Computed values

Task: estimate the PET-OMAD-S+D3(BJ) (machine-learned potential) result for rhombohedral ordered In0.6Al0.4As in R3m (+2% biaxial strain parallel to (0001)).
Answer: atomic volume 26.0 Å³/atom

Q: What does PBEsol give for 15R-SiC (+1.5% biaxial (0001) strain at constant perpendicular cell length)?
A: The effective mass of electrons is 0.35 mₑ.
Measurements on unstrained SiC (15R, R3m) find an electron mass of 1 m_e.